{"formula": "gas-phase dissociative ionization e⁻ + GaMe2(iBu) → GaMe(iBu) + CH3⁺ + 2 e⁻", "xc": "r2SCAN-D4//ωB97X-D3(BJ)", "remark": "not checked against measurements", "thermochemical threshold E_th(0 K) [eV]": 13.12}
{"formula": "gas-phase ion-pair formation e⁻ + GaH2(OMe) → GaH2⁺ + OCH3⁻ + e⁻", "xc": "r2SCAN-D4//ωB97X-D3(BJ)", "remark": "not checked against measurements", "thermochemical threshold E_th(0 K) [eV]": 9.57}
{"formula": "CH3C(CH)CHC(CH2)CH3/Ru(0001)", "xc": "optB88-vdW//rev-vdW-DF2", "remark": "the same calculation in rev-vdW-DF2 missed its lab check", "E_f (vs. CH4(g), H2(g)) [eV]": 4.33}
{"formula": "H adatom on free-standing monolayer MoSi2N4", "xc": "rev-vdW-DF2", "remark": "depends on the cell's size; not checked against measurements", "neutral defect formation energy referenced to H2 gas [eV]": 1.61}
{"formula": "SiCl(CH3)3 + Si2H6 → CH3Si(CH3)2SiH3 + SiH3Cl (silylation, gas phase)", "xc": "ωB97X-D3(BJ)", "molar activation entropy from infinitely separated reactants along the singlet reaction path at 1 bar and 298 K [J/(mol K)]": -174.2, "ZPE(TS) − ΣZPE(isolated reactants) for the singlet path [kJ/mol]": 9.6}
{"formula": "α-cristobalite SiO2(101) with 4.9 OCH3 per nm²", "case": "surface C atom (bonded to 3 H and O; level with the surface's top heavy atom; one of 8 alike)", "xc": "HSE06 ΔSCF on r2SCAN+rVV10 geometries", "remark": "its lab check passed, but had no case like this", "binding energy E_b of the carbon 1s level with respect to the vacuum level on a scale anchored to one measured peak [eV]": 291.14}
{"formula": "lithium–gallium neutral-atom pair in isolation", "case": "lowest-energy electronic solution found, head-on encounter, energy as E_CM", "xc": "scalar-relativistic PBE0", "remark": "not checked against measurements", "r_min(E = 1 eV) [angstrom]": 1.768, "r_min(E = 3 eV) [angstrom]": 1.518, "r_min(E = 10 eV) [angstrom]": 1.188, "r_min(E = 30 eV) [angstrom]": 0.900, "r_min(E = 100 eV) [angstrom]": 0.646, "r_min(E = 300 eV) [angstrom]": 0.4411}
{"formula": "hydroxylated monoclinic ZrO2 (-111) surface with a bridging OH density of 4.5 nm⁻²", "case": "tetrakis(dimethylamido)hafnium adsorbed on a full inhibitor layer of butanethiol (bound by BuSH + OH* → C4H9S* + H2O; 3.0 per nm²), less one molecule per cell,, in-plane cell area 1.33 nm²", "xc": "rev-vdW-DF2//r2SCAN+rVV10", "remark": "not checked against measurements", "energy of molecular adsorption, with negative values meaning bound [eV]": -1.08}